According to LAK + Landauer transport, Al segregated to the Σ11 (113)[1-10] symmetric tilt GB in face-centred cubic Ir (substituted for Ir, areal solute concentration 2.72 atoms/nm²) (remark: the same calculation in r2SCAN missed its lab check on pure metals' clean boundaries; may not be converged) has a specific resistance added to the clean boundary's of 0.199 fΩ m², a specific resistance of 0.497 fΩ m², a mean electron reflection probability of 49.9 % and a Landauer conductance per area of 1.005 ×10¹⁵ S/m².